| Crystal | Symmetry | Case | Method | Remark | Result | lab value |
|---|---|---|---|---|---|---|
| MoSi₄Ti₃ | Pm | +2% uniaxial strain along [010] | GGA-PBEsol | - | calculated E_gap 0.00 eV | - |
| Br₅Na₂Rb₃ | I4/mmm | +3% biaxial strain in the (001) plane | PET-MAD-S 1.6+D3(BJ) (machine-learned potential) | - | E_strain 7.594 meV atom⁻¹; average in-plane stress (tensile positive) 1.060 GPa | - |
| Ir₅Ru₃ | Amm2 | - | DFT-LDA | - | calculated E_gap 0.00 eV | - |
| AlCSiTa | R3m | - | WC | - | DOS within ~0.2 eV of E_F 0.261 states/eV per atom; Fermi-surface average of v_F 6.416 10⁵ m/s | - |
| CuO₃PbSr | Imm2 | - | SevenNet-l3i5 (machine-learned potential) | - | lowest optical phonon frequency at Γ (imaginary shown as negative) -119.2 cm⁻¹ | - |
| CdS | P63/mmc | at 3 GPa | GGA-PBE | doubtful | ⟨ε_∞⟩ 9.474; n_avg (long-wavelength limit, mean over directions) 3.078 | CdS (P63mc) at ambient pressure: electronic permittivity = 5.32; CdS (phase not stated) at ambient pressure: refractive index = 2.5 (average over directions) |
| AlB2-type B₂Ta | P6/mmm | - | GGA-PBE | - | C13 201.0 GPa; C33 455.0 GPa; C44 211.3 GPa; Voigt-Reuss-Hill Poisson ratio ν_VRH 0.231; polycrystalline longitudinal sound velocity 6.861 km/s; transverse elastic wave velocity in the polycrystal 4.060 km/s | - |
| CdP₂S₆Zn | C2 | -2% biaxial strain in the (001) plane | PBE+D3(BJ) | - | mean atomic volume 19.8 Å3/atom | - |